Cr3Mn4Se8 in R-3m, no. 166 was studied in DFT-r2SCAN, where its mean Bader basin volume (Mn) equals 13.9 Å³, its mean Bader basin volume (Cr) equals 11.3 Å³ and its mean Bader basin volume (Se) equals 28.6 Å³.

Within DFT-r2SCAN, ZnCuCoLa2 in P21/m, no. 11 is found to have a mean Bader basin volume (La) of 24.5 Å³, a mean Bader basin volume (Co) of 18.4 Å³, a mean Bader basin volume (Cu) of 22.8 Å³ and a mean Bader basin volume (Zn) of 18.0 Å³.

Within r2SCAN+U, GdAg2CrO4 in P-3m1 is found to have a mean Bader basin volume (Ag) of 21.2 Å³, a mean Bader basin volume (Gd) of 13.6 Å³, a mean Bader basin volume (Cr) of 9.2 Å³ and a mean Bader basin volume (O) of 12.9 Å³.

Within DFT-r2SCAN, Zr2W2C3 in C2/m is found to have a mean Bader basin volume (Zr) of 12.4 Å³, a mean Bader basin volume (W) of 16.0 Å³ and a mean Bader basin volume (C) of 11.7 Å³.

Within DFT-r2SCAN, Zr3HfN in Pm-3m, no. 221 is found to have a mean Bader basin volume (Hf) of 26.8 Å³, a mean Bader basin volume (Zr) of 18.3 Å³ and a mean Bader basin volume (N) of 12.4 Å³.

RhZrSi in Pnma, no. 62 was studied in DFT-r2SCAN, where its mean Bader basin volume (Zr) equals 13.6 Å³, its mean Bader basin volume (Rh) equals 19.0 Å³ and its mean Bader basin volume (Si) equals 15.4 Å³.

RhLa4AsTe2 in P2/m, no. 10 was studied in r2SCAN+rVV10, where its mean Bader basin volume (La) equals 23.7 Å³, its mean Bader basin volume (Rh) equals 33.7 Å³, its mean Bader basin volume (As) equals 35.2 Å³ and its mean Bader basin volume (Te) equals 42.5 Å³.

Within r2SCAN+rVV10, Rb2LiInBr6 in Fm-3m is found to have a mean Bader basin volume (Rb) of 29.8 Å³, a mean Bader basin volume (Li) of 3.8 Å³, a mean Bader basin volume (In) of 14.6 Å³ and a mean Bader basin volume (Br) of 38.0 Å³.

Within r2SCAN+U, Ni2Fe3SnP6O24 in R3, no. 146 is found to have a mean Bader basin volume (Ni) of 10.4 Å³, a mean Bader basin volume (Fe) of 7.4 Å³, a mean Bader basin volume (Sn) of 9.5 Å³, a mean Bader basin volume (P) of 2.8 Å³ and a mean Bader basin volume (O) of 15.1 Å³.

Within r2SCAN+rVV10, C14H8O2 in P21/c is found to have a mean Bader basin volume (C) of 9.9 Å³, a mean Bader basin volume (H) of 6.5 Å³ and a mean Bader basin volume (O) of 13.9 Å³.

Within r2SCAN+rVV10, LiCs2P in Cmcm, no. 63 is found to have a mean Bader basin volume (Cs) of 39.0 Å³, a mean Bader basin volume (Li) of 4.6 Å³ and a mean Bader basin volume (P) of 54.7 Å³.

RuThSi3 in I4mm, no. 107 was studied in DFT-r2SCAN, where its mean Bader basin volume (Th) equals 21.1 Å³, its mean Bader basin volume (Ru) equals 20.4 Å³ and its mean Bader basin volume (Si) equals 15.6 Å³.

Within DFT-r2SCAN, InPt6Ba2Si in C2/m, no. 12 is found to have a mean Bader basin volume (Ba) of 25.8 Å³, a mean Bader basin volume (Pt) of 24.1 Å³, a mean Bader basin volume (In) of 19.2 Å³ and a mean Bader basin volume (Si) of 10.2 Å³.

Within DFT-r2SCAN, NiY3Si3 in C2/m, no. 12 is found to have a mean Bader basin volume (Y) of 16.1 Å³, a mean Bader basin volume (Ni) of 16.6 Å³ and a mean Bader basin volume (Si) of 24.4 Å³.

Within r2SCAN+U, Fe2BaF8 in C2, no. 5 is found to have a mean Bader basin volume (Ba) of 24.0 Å³, a mean Bader basin volume (Fe) of 7.2 Å³ and a mean Bader basin volume (F) of 14.1 Å³.

Within DFT-r2SCAN, RbLuCuS3 in Cmcm is found to have a mean Bader basin volume (Rb) of 27.4 Å³, a mean Bader basin volume (Lu) of 13.5 Å³, a mean Bader basin volume (Cu) of 12.8 Å³ and a mean Bader basin volume (S) of 30.5 Å³.